DFT results

[DFT (r2SCAN)] tetragonal AlGa4Cu3La2 in P-4m2, tetragonal: G-modulus = 51.3 GPa, modulus of elasticity = 130 GPa, Poisson ratio (ν) = 0.26, D_calc = 6.87 g/cc, hydrostatic bulk modulus = 91.2 GPa, universal anisotropy factor AU = 0.49